α-quartz SiO2(0001) with a geminal silanol density of 9.7 nm⁻², etch step (*O)2SiF2 + HCl(g) + H2O(g) → (*O)SiClF2 + *OH + H2O(g) (HCl breaking the Si-O back bond, with H2O as the proton's relay), 1.44 nm² cell by HSE06-D3(BJ)//r2SCAN+rVV10 with a ωB97M-V cluster correction (remark: not checked against measurements) => reaction energy (from the separated reactants to the separated products) 0.69 eV, reaction energy (from the separated reactants to the adsorbed products, before desorption) 0.12 eV
clean Mo(110), reaction Mo(CO)6 → Mo(CO)5* + CO* at a full inhibitor layer of pyridine (bound by pyridine → C5H4N* + ½ H2; 4.6 per nm²), less one molecule per cell,, 1.54 nm² cell by rev-vdW-DF2//r2SCAN+rVV10 (remark: not checked against measurements) => reaction energy (from the separated reactants to the adsorbed products) -1.88 eV
decomposition of surface-bound CH2NH2 to surface-bound CH2NH and hydrogen adatom on Ru(10-15) by RPBE//rev-vdW-DF2 (remark: not checked against measurements) => reaction energy (each species adsorbed separately) -0.25 eV
bare W(110), reaction phenol → C6H5O* + H* (by C-H scission), 1.13 nm² cell by rev-vdW-DF2//r2SCAN+rVV10 (remark: not checked against measurements) => reaction energy (from the separated reactants to the adsorbed products) -2.73 eV
surface reaction AlH2* + CuI* ⟶ AlH2I* + Cu* on the Al-terminated (001) slab of θ-phase CuAl2 by rev-vdW-DF2 (remark: this method puts whole depositions too far uphill; the surface itself rearranges) => reaction energy (each species adsorbed separately) 0.27 eV
reaction Ru(C6H6)(chd)* → Ru(chd)* + C6H6* on Al-terminated RuAl(100), chd: 1,3-cyclohexadiene by RPBE//rev-vdW-DF2 (remark: this method puts whole depositions too far uphill) => reaction energy (each species adsorbed separately) -1.84 eV
the reaction CF2* → CF* + F* on Rh(211) by optB88-vdW//rev-vdW-DF2 (remark: not checked against measurements) => reaction energy (each species adsorbed separately) -0.85 eV
amorphous HfO2 with 6.7 OH per 100 Å² of surface, reaction O-H* + Ru(dmbd)(CO)3 → O-Ru(CO)3(dmbd·H)* (Ru(dmbd)(CO)3 = tricarbonyl(2,3-dimethylbutadiene)ruthenium), 1.19 nm² cell by HSE06-D3(BJ)//r2SCAN+rVV10 (remark: not checked against measurements; one patch of a glass that a learned potential made) => reaction energy (from the separated reactants to the adsorbed products, with the surface annealed) -0.15 eV